First-principles data

fluorite-type CoSi2 [Fm-3m, no. 225], silver-for-cobalt substitution (Ag_Co) by r2SCAN (remark: not checked against measurements) => principal value of the isotropic elastic dipole tensor, P (positive = expansive) 14.4 eV
Ta [Im-3m, no. 229], monovacancy adjacent to substitutional manganese (Va_Ta–Mn_Ta), most stable configuration on the diffusion path by PBEsol (remark: this method missed its lab check) => principal value of the isotropic elastic dipole tensor, P (positive = expansive) -20.0 eV